First-principles data

Formula; System; Method; Remark; C-13 Fermi-contact coupling constant of the atom with the highest spin density, charge state -1 [MHz]
near-interface C dangling bond (three C–Si back bonds) in model 3 of polar-face 4H-SiC/SiO2 after F addition; C-face (000-1) 4H-SiC under study at interface 2 with SiO2, defect depth 0.9 Å in the 4H-SiC; HSE06; "one site in one model; this method missed its lab check"; 183.5